Computed values

According to PW6B95-D3(BJ)//ωB97X-D3(BJ), the gas-phase abstraction process Al(CH3CH(CH3)O)(CH3)2 + Br → Al(CH3C(CH3)O)(CH3)2 + HBr has a ΔH_rxn at 298 K of 14.2 kJ/mol.
According to rev-vdW-DF2, an ordered monolayer of the amine C12H27N (R-NH2 → RNH2*, R = dodecyl) on bare wurtzite ZnO(10-10) (3.98 molecules per nm², 2 per cell) has a number of gauche defects in the tails of 0 per cell, a mean number of adsorbate–substrate bonds of 1 per molecule and a mean molecule–substrate nitrogen–zinc bond distance of 2.08 Å.
At the DFT (r2SCAN) level, interstitial O in Mo2C (space group Pbcn) (another low site, O next to 6 Mo and 2 C, 2.04 Å from the nearest ideal Mo site) shows an O LVM energy (lowest of 3 modes, fixed host) of 41 meV, a second-lowest of the three local vibrational mode energies of O (host atoms fixed) of 49 meV and a highest vibrational mode energy ħω of O (host atoms fixed) of 61 meV.
According to HSE06 on r2SCAN geometries, a Zn atom (bonded to 5 O; to 4 O without the defect; 2.38 Å from the defect) at interstitial H (charge +1; as a hydroxyl; nearest metals Zn at 2.4 Å, Ga at 2.4 Å, In at 2.4 Å, Zn at 2.6 Å and In at 2.7 Å) in amorphous In-Ga-Zn oxide (In:Ga:Zn = 2:1:3) (remark: such values missed their lab check; a learned potential made the glass; includes a lasting rearrangement of the glass) has a ⁶⁷Zn NMR quadrupolar coupling parameter C_Q of 25.5 MHz.
At the r2SCAN+rVV10//rev-vdW-DF2 level, MoF6 adsorbed on a silicon-terminated Mo3Si(110) slab precovered with 7.4 chlorine atoms per nm² (1.35 nm² cell) (remark: the same calculation in rev-vdW-DF2 missed its lab check on clean surfaces; the layer rearranges into a higher form than its reference, and a lower one may exist) shows a ΔE_ads (negative for stable adsorption) of -1.38 eV and a change in adsorption energy relative to the clean surface (positive = weaker binding) of 1.20 eV.
According to r2SCAN+rVV10, a loss peak (mostly the O-H stretch of OH bonded to Hf) in the infrared difference spectrum (after less before, reacting groups only, field normal to the surface, 20 cm-1 line width) of the step OH* + MeSO3H → O3SMe* + H2O on hydroxylated monoclinic HfO2(-111), with 2.3 terminal OH and 2.3 bridging OH per nm² (1.3 nm² cell) (remark: such values missed their lab check in r2SCAN+rVV10; the product may have lower forms) has a ν̃_harm of 3809 cm⁻¹.
At the HSE06 on r2SCAN geometries level, an O atom (bonded to 4 Zn at 1.96 to 2.01 Å) in amorphous indium zinc oxide with an atomic In:Zn ratio of 1:3 (defect-free, quenched sample 7) (remark: such values missed their lab check; a learned potential made the glass) shows a ¹⁷O quadrupolar coupling constant C_Q of -1.50 MHz.
According to RPBE//rev-vdW-DF2, the surface reaction Ti(CH3)Cl3* + H* ⟶ TiCl3* + CH4* on the Si/Ti-terminated Ti5Si3(0001) slab (remark: the program warned about an electronic state; a much lower path may exist) has a reaction barrier referenced to the separately adsorbed reactants of 2.09 eV.
According to DD-r2SCAN, a vacancy of B in h-BN (space group P63/mmc) (net spin 1 μB at charge 0 and 2 μB at charge -1) (remark: may be a broken-symmetry spin state; such values missed their lab check) has an emission FWHM at 0 K for electron capture in charge state 0 of 0.52 eV and an emission FWHM at 0 K for hole capture in charge state -1 of 0.52 eV.
According to DFT (r2SCAN), O-doped InN (P63mc, 6.25% of N sites substituted, 2.0×10²¹ cm⁻³) (periodic array of neutral dopants, at the undoped r2SCAN lattice, no spin-orbit coupling) (remark: the same calculation in HSE06 missed its lab check) has a cc component of the optical mass tensor for undoped host bands rigidly filled to the same electron density of 0.549 m0 and a basal-plane (⊥ c) electron conductivity mass of the pristine host under equivalent rigid-band n-type doping of 0.590 m0.
According to rev-vdW-DF2, the reaction Cu(hfac)(cod)* → Cu(cyclo[CCH2CH2CHCHCH2CH2CH])(hfac)* + H* on Al-terminated θ-CuAl2(001) precovered with 13.7 H per nm² (1.83 nm² cell, cod: 1,5-cyclooctadiene, hfac: hexafluoroacetylacetonate) (remark: this method missed its lab check on clean surfaces' barriers; the barrier may be too high, as the path starts above the reactants' lowest state; the surface itself rearranges; the layer rearranges into a higher form than its reference, and a lower one may exist; may include a further rebuilding of the surface; a lower path, on which other bonds change too, may exist; any barrier to entering the layer is left out) has an E_TS relative to the gas-phase reactant of -0.38 eV.
According to optB88-vdW//rev-vdW-DF2, the reaction cyclo[CH(SiCl3)CHCHCHCH]* → cyclo[CH(SiCl2)CHCHCHCH]* + Cl* on Si/Ti-terminated C54-TiSi2(131) (axes a < b < c) (remark: the same calculation in rev-vdW-DF2 missed its lab check) has an activation energy from the adsorbed reactant of 0.44 eV and an E_TS relative to the gas-phase reactant of -1.46 eV.
According to r2SCAN on r2SCAN+rVV10 geometries, a C atom (bonded to 3 H and N; C-N 1.45 Å; one of 3 alike) of intact adsorbed Hf(NEtMe)4 on (101) facet of SiO2 in the α-cristobalite phase capped with 4.9 F per nm² (coverage 0.61 per nm²) has a ground-state QTAIM charge of C of 0.37 e, a q_Bader(C) with the core hole (hole charge included) of -0.75 e, an extra electrons in the adsorbate's Bader volumes with the core hole relative to the ground state (overestimate of charge transfer) of 0.06 and a spread of the C 1s initial-state shifts across like atoms (highest minus lowest) of 0.40 eV.
At the RPBE//rev-vdW-DF2 level, the dissociation of adsorbed Ru(C2H5)Cl(CO)3 into adsorbed Ru(C2H4)Cl(CO)3 and H on the Al/Ru-terminated RuAl(110) surface (remark: a ligand is bound by another atom than usual) shows an activation energy from the adsorbed reactant of 1.71 eV.
At the rev-vdW-DF2 level, the TS for inward diffusion of O at Pt(111) (the most weakly bound atom of an adsorbed layer of 10.6 O atoms/nm² (5 per cell), with the others left on the surface, between its most stable site up to 2.15 Å deep and that 2.15 to 4.3 Å deep) (remark: the layer reconstructs the surface, and other reconstructions may be lower; the saddle leads to a state with a displaced host atom) shows a h_O above the clean-surface top atomic plane of -2.35 Å, a shortest d(O–Pt) of 2.00 Å, a distance between O and its nearest O neighbour in the adsorbed layer of 4.38 Å and a Bader charge on O of -0.71 e.
According to DFT (r2SCAN), polar orthorhombic (Pca21) Hf0.5Zr0.5O2 with Se on 6.25% of the anion sites (stress-free, one quasi-random Hf16Zr16O60Se4 cell, single domain, axis 1 the long one and 3 along the polarization as counted from fluorite) (remark: not checked against measurements) has a piezoelectric tensor element e33 of -1.00 C/m², a piezoelectric tensor element e31 of -1.57 C/m², a piezoelectric tensor element e32 of -2.50 C/m², a piezoelectric tensor element e15 of -0.38 C/m² and a piezoelectric tensor element e24 of 0.54 C/m².